According to PET-OMat-S (machine-learned potential), SrSnO3 [Imma] (+2.4% uniaxial strain along [100]) has an E_strain of 4.952 meV per atom and a longitudinal stress in uniaxial tension (+) or compression (−) of 4.763 GPa.